CH3CH2OH* → CH3CH2O* + H* on Ir(111) precovered with 2.9 CH2CHCH2/nm², A = 1.03 nm² by rev-vdW-DF2 (remark: not checked against measurements; the layer rearranges into a higher form than its reference, and a lower one may exist) => ΔE of reaction with adsorbates at infinite separation -0.05 eV
reaction of adsorbed Al(CH3) with adsorbed H to form adsorbed Al and adsorbed CH4 on Al-terminated Ni2Al3(10-11) by RPBE//rev-vdW-DF2 (remark: this method puts whole depositions too far uphill) => ΔE of reaction with adsorbates at infinite separation 0.19 eV